{"compound": "monoclinic HfO2", "space_group": "P21/c", "system": "Cu on Hf's site, net spin 1 μB at charge -2 and 0 μB at charge -3", "method": "r²SCAN", "remark": "such barriers missed their lab check, and real ones can be far lower", "classical activation energy for electron capture at charge -2, from the CC diagram [eV]": 0.01, "Marcus barrier height for electron trapping at the defect with charge -2 [eV]": 0.00}